DFT results

dissociation of adsorbed CH into C and H adatoms on the Si-terminated Mo5Si3(110) surface was studied in optB88-vdW//rev-vdW-DF2 (remark: not checked against measurements), where its reaction energy (each species adsorbed separately) equals 0.63 eV.

Within r2SCAN meta-GGA, the Ar_i defect in alpha-N4Si3 (remark: may be far off, from a poor partition) is found to have a Bader charge of the Ar atom (defect charge 0) of -0.07 e and a Bader charge of the Ar atom (defect charge -2) of -0.08 e.